First-principles data

According to PBE+D3(BJ), bismuth at the calcium position in cotunnite-type CaH2 (Pnma, No. 62) (1 out of 8) (remark: doubtful: it includes the strain energy of another functional's geometry) has a substitution energy of 4.73 eV. According to PBE, SnGe2 (P-3m1) (remark: doubtful) has a density of states within about 0.4 eV of the Fermi level of 0.153 states/eV per atom.